compound; functional; minimum bond length from adsorbed-species carbon to surface tantalum [angstrom]; d_max(C-C) within the adsorbate [angstrom]; maximum C-H bond length within the adsorbate [angstrom]
CH3CC adsorbed on N-terminated ε-TaN(10-11); rev-vdW-DF2; 2.12; 1.51; 1.13